* Mg4Se3S [R-3m]: hybrid DFT (HSE06) complexity factor of the electrons in HSE06 3.1, electron mass in HSE06, in the lightest direction 0.31 mₑ, electron mass in HSE06, in the heaviest direction 0.31 mₑ, least vertical distance from the electrons' band to the next, near its edge, in HSE06 1.22 eV, assured complexity factor of the electrons in HSE06 3.1, assured density-of-states mass of the electrons in HSE06 0.65 mₑ
* GaHg2CuS4 [I-4, #82]: hybrid DFT (HSE06) complexity factor of the electrons in HSE06 0.9, electron mass in HSE06, in the lightest direction 0.12 mₑ, electron mass in HSE06, in the heaviest direction 0.13 mₑ, least vertical distance from the electrons' band to the next, near its edge, in HSE06 2.22 eV, assured complexity factor of the electrons in HSE06 0.9, assured density-of-states mass of the electrons in HSE06 0.12 mₑ